First-principles data

A15 triniobium tin by DFT-PBEsol => density of states within about 0.2 eV of the Fermi level 1.420 states/eV per atom
yttrium orthoaluminate (R-3c, #167), ε_biax = +2.25% in the (0001) plane by DFT-r2SCAN => energy relative to the unstrained cell 15.52 meV/atom, mean in-plane stress, positive in tension 10.94 GPa
AlNbC₂ (P6₃mc, #186) by DFT-r2SCAN => mean electron effective mass 0.36 electron masses
Rb₄HfSe₄ (P-43m, #215) by DFT-PBE => theoretical band gap 2.6 eV